| Compound | Symmetry | Theory | Mean atomic volume [Å³ per atom] |
|---|---|---|---|
| In2Ga2AlSb5 | I-4m2 | PET-OMAD-S (machine-learned potential) | 31 |
| tetragonal ZnPd₂Ti | I4/mmm | GGA-PBEsol | 14 |